Calculated properties

| Formula | Space group | Method | Result |
|---|---|---|---|
| orthorhombic BiGa2SbO8 | Cmmm | r²SCAN | mean atoms-in-molecules (AIM) charge on Bi 2.67 e; mean atoms-in-molecules (AIM) charge on Ga 2.06 e; mean atoms-in-molecules (AIM) charge on Sb 3.10 e; mean atoms-in-molecules (AIM) charge on O -1.23 e |
| monazite-type plutonium(III) phosphate | - | r²SCAN shifted to the HSE06 gap | long-wavelength index of refraction 1.81; high-frequency relative permittivity 3.29; refractive index n (λ = 589 nm) 1.84; Δn(λ → ∞) 0.027; double refraction for 589 nm light 0.025; Abbe number (νd) 44 |
| orthorhombic CmP3O9 | C2221 | r²SCAN | mean atomic basin volume of curium from Bader analysis 16.9 Å³; avg. Bader vol. (P) 2.9 Å³; avg. Bader vol. (O) 16.1 Å³ |
| Mg2Cu2Ge | C2/c | r²SCAN | ΔEf -0.14 eV per atom |
| orthorhombic Sr2Au5Ga4 | Fmmm | r²SCAN | ΔEf -0.52 eV per atom |
| Y6InAs2Te3 | C2/m | r²SCAN+rVV10 | g(EF) 0.31 per eV per atom |
| cubic TlAlO2 | Fd-3m | r²SCAN | effective mass of electrons 0.69 m_e |
| Li3NpSn2S6 | C2/m | r²SCAN | avg. Bader vol. (Li) 4.0 Å³; avg. Bader vol. (Np) 18.9 Å³; avg. Bader vol. (Sn) 19.6 Å³; avg. Bader vol. (S) 29.9 Å³ |
| Pd6Te | R-3m | r²SCAN | reflectance at 450 nm 56 %; reflectance at 550 nm 58 %; reflectance at 633 nm 63 %; reflectance at 650 nm 63 % |
| Ta3VMo8 | Immm | r²SCAN | mean atomic volume 15.9 Å³ per atom |
| orthorhombic indium borate | Pnma | r²SCAN | n(In 5s) per atom summed over filled states 0.5; centre of gravity of the occupied In 5s states with respect to the top of the valence band -5.68 eV; n(In 5p) per atom summed over filled states 0.7; centre of gravity of the occupied In 5p states with respect to the top of the valence band -3.96 eV; n(B 2p) per atom summed over filled states 1.0; centre of gravity of the occupied B 2p states with respect to the top of the valence band -4.53 eV |
| tetragonal Pd5Cu4Ag | P4/mmm | r²SCAN | dNN(Pd–Cu) 2.57 angstrom; dNN(Pd–Ag) 2.80 angstrom |